Simulation summary

According to PBEsol on HSE06 geometries, the point defect W_Hf in hafnium oxide (#29) (q = -1, S = 3/2, approximately C1 symmetry) (remark: the electron may be partly the host's own) has a total net spin on hafnium atoms of 0.24 electrons, a total net spin on oxygen atoms of 0.72 electrons and a total net spin on tungsten atoms of 2.04 electrons.